With r²SCAN+U, we obtain for Ba3Mn2O8 (barium hypomanganate) (R-3m) a ρ of 5.33 g cm⁻³ and a decomposition energy (negative if stable) of 1 meV per atom. In experiments on it, the density is 5.25 g/cm³.